Simulation summary

Sr6RhGa2 in No. 157, Pb(Ga), 1/6 substitution by PBEsol => substitution energy -0.73 eV
TiNb2Si2 in No. 127 by HSE06 => D(E) averaged from about 0.4 eV below to about 0.4 eV above EF 0.238 states/eV per atom
Ba2Pt3PdZn4 in No. 115 by HSEsol => D(E) averaged from about 0.4 eV below to about 0.4 eV above EF 0.269 states/eV per atom
HfP2O6F2 in No. 164, freestanding sheet, 2-layer slab by r2SCAN+D3(BJ)-ATM => E_vac − E_VBM 8.31 eV